DFT results

Within DFT (r2SCAN), RuPdCuGe (F-43m) is found to have a wavelength at the reflectance minimum of 530 nm and a dip reflectance of 45 %.
Within r2SCAN+rVV10, BiTeS (C2/m) is found to have a wavelength at the reflectance minimum of 560 nm and a dip reflectance of 40 %.
BaCeCuS₄ (P2₁/m) was studied in DFT (r2SCAN), where its wavelength at the reflectance minimum equals 400 nm and its dip reflectance equals 17 %.
Within DFT (r2SCAN), Ta₂Rh₅Al (Pbam) is found to have a wavelength at the reflectance minimum of 660 nm and a dip reflectance of 53 %.